Within r²SCAN+SOC, the (001) surface of Hf₃Zr₂Ti₂N₇ in C2/m, No. 12 (13.9-Å-thick slab) is found to have a surface energy σ of 2.34 J m⁻².
The (010) surface of Lu₂S₂Te in Immm, No. 71 (5.2-Å-thick slab) was studied in HISS (remark: doubtful: it includes the strain energy of another functional's geometry), where its surface energy σ equals 0.39 J m⁻².